With DFT (r2SCAN), we obtain for BiInS2 (Cmcm, no. 63) a volume per atom of 26.0 Å^3/atom.
Calculations on CrCoIr2 (Pmmn) with DFT (r2SCAN) yield a volume per atom of 13.0 Å^3/atom.